First-principles data

clean Si(111)-2×2 with adatoms, band of the antisymmetric P-H stretch of PH2 bonded to Si (one mode per cell) at the reacting site after the step PH3(g) → PH2* + H* (at an adatom and the nearest rest atom (bare Si and bare Si)), computational cell 1.5 nm² in area by r2SCAN+rVV10 (remark: not checked against measurements; this method's intensities are noisy on Si and Ge, and weak ones by twofold or more; the product may have lower forms) -> infrared intensity per cell for polarization perpendicular to the surface 0.0 km/mol
free-standing α-Al2O3(0001) thin film (corundum, R-3c, 8 cation layers), indices based on a 4.8 × 4.8 × 13.0 Å unit cell, +2% in-plane biaxial strain, no adsorbates by one-shot HSE06 on r2SCAN+rVV10 orbitals and geometries (remark: not checked against measurements) -> surface formation energy (mean of both faces, relative to the equally strained crystal) 1.50 J/m^2, energy relative to the bulk α (corundum, R-3c) phase without strain 267.0 meV per cation, energy of the equally strained crystal that it was cut from relative to the bulk α (corundum, R-3c) phase without strain 28.5 meV per cation
5-layer stack of WSe2 in AbA CaC BcB CbC BaB stacking, stacking written from the bottom layer up, anion sites capitalized by optB86b-vdW (remark: not checked against measurements) -> VBM energy with the top-side vacuum level set to zero -5.073 eV, EC − E_vac,top -4.010 eV
fluorine-terminated m-ZrO2(-111) with a F surface density of 18.0 nm⁻², reaction Zr(acac)3* + F* + Sn(acac)2(g) → Zr(acac)4* + SnF(acac)(g) at a top Zr atom (originally bonded to already come out onto the surface, 6.4 Å from its site, and has 6 F), on a reconstructed surface, cell area 1.33 nm² by r2SCAN+rVV10 (remark: not checked against measurements; a state may be metastable; crowded by its periodic images; includes a rearrangement of the surface; the surface has many rebuilt forms, and lower ones may exist; the surface is metastable, as it has a lower form) -> reaction energy ΔE for taking up the ligand 0.53 eV
isolated TiO2(001) slab of 4 cation layers cleaved from bulk anatase (I41/amd), clean surface by one-shot HSE06 on r2SCAN+rVV10 orbitals and geometries (remark: not checked against measurements; these methods wrongly put other TiO2 phases below rutile) -> ΔE vs. bulk rutile (P42/mnm) 392.4 meV per cation, bulk energy of the corresponding polymorph with respect to rutile (P42/mnm) -90.5 meV per cation
bare Rh(111), O atom (bonded to H and C, and to Rh of the surface) of intact adsorbed CF3COOH, coverage 1.01 per nm² by r2SCAN+rVV10 -> bond length d(O-H) 0.97 Å, bond length d(O-C) 1.48 Å, r(O_ads–Rh_surf) 2.19 Å, vertical offset Δz from the highest non-H atom of the pre-adsorption surface 2.1 Å
fluorine-terminated m-HfO2(-111) with a F surface density of 18.3 nm⁻², reaction Hf* + F* + HCOOH(g) → Hf(HCOO)* + HF(g) at a top Hf atom (originally bonded to already come out onto the surface, 6.3 Å from its site, and has 6 F), on a reconstructed surface, cell area 1.31 nm² by rev-vdW-DF2//r2SCAN+rVV10 (remark: not checked against measurements; the surface has many rebuilt forms, and lower ones may exist; the surface is metastable, as it has a lower form) -> reaction energy ΔE for taking up the ligand 0.07 eV
thermal atomic layer deposition of CoSi on Co/Si-terminated CoSi(100) using Co(Me-amd)2 followed by SiH3N(CH3)2, doses: 10 Pa for 2 s then 100 Pa for 10 s, with 5 s purges, Me-amd: N,N'-dimethylacetamidinate by a mean-field microkinetic model on optB88-vdW//rev-vdW-DF2 (worse than guessing on published processes) (remark: this model missed its lab check; growth from the precursor alone may be false; the precursor already loosens a ligand as it lands; the model has no sink for the precursor's carbon, so any that stays limits growth; unlimited, CVD-like growth from an endless supply of gas, off the film's composition, with solid C favoured) -> net areal density of Co atoms added per cycle at 100 °C 1.9 atoms/nm², net areal density of Si atoms added per cycle at 100 °C 3.7 atoms/nm², net areal density of Co atoms added per cycle at 300 °C 5900 atoms/nm², net areal density of Si atoms added per cycle at 300 °C 12000 atoms/nm², net areal density of Co atoms added per cycle at 400 °C 38000 atoms/nm², net areal density of Si atoms added per cycle at 400 °C 75000 atoms/nm²
the gas-phase insertion SnCl4 + SiCl2 → Sn(SiCl3)Cl3 by PBE0-D3(BJ)//ωB97X-D3(BJ) (remark: the same calculation in ωB97M-V missed its lab check on activation energies) -> 298 K activation enthalpy for the singlet channel measured from the separated-reactant asymptote -21.1 kJ/mol
Zr-doped antipolar orthorhombic Pbca HfO2 with 25% of the cation sites occupied by Zr, zero pressure, one Hf24Zr8O64 SQS by r2SCAN meta-GGA -> short lattice constant of the pseudocubic cell 5.016 Å, intermediate pseudo-cubic cell parameter 5.071 Å, longest edge of the pseudocubic cell 5.239 Å
polar o-HfO2 co-doped with cation-site Ta (3.12%) and anion-site N (1.56%), zero pressure, one Hf31TaO63N SQS by GGA-PBEsol (remark: not checked against measurements) -> mean electronic dielectric constant 5.23
V_O defect in the interface region of a-SiO2 on a-InGaZnO4, interface model 2, 5.7 Å deep in the a-SiO2 layer measured from interface 2, bonded to 2 Si by TASK (remark: one site in one model; not converged with the cell's size; the same calculation in HSE06 missed its lab check) -> effective correlation energy U for defect charge q = +1 0.55 eV